Simulation summary

At the ωB97M-V/C-PCM//B3LYP-D4 with no outer waters level, the aqueous equilibrium [WOF4(H2O)] + HF ⇌ [WF5(OH)] + H2O (remark: not checked against measurements, and ωB97M-V/SMD's mean absolute error on binding constants is 8.1 log units) shows a log10(Keq) at T = 25 °C of -9.5.